DFT results

a short-circuited Pt(111)/wurtzite Al$_{0.67}$Sc$_{0.33}$N(0001)/Pt(111) capacitor (8 cation planes thick, ordered alloy with zigzag chains of the rarer cation, fcc Pt strained to fit the film, abrupt single-domain model, polarized from bottom to top, with one added N atom in the layer of cation plane 4 from the bottom, one per 55 Å², neutral cell) was studied in r2SCAN+rVV10 (remark: not checked against measurements), where its formation energy of the added N (relative to N2 at 0 K, uncorrected) equals 3.13 eV, its number of electrons that the defect gives the bottom electrode's own atoms (Bader) equals -0.08, its number of electrons that the defect gives the top electrode's own atoms (Bader) equals -0.09 and its Bader charge of the added N equals -1.34 e.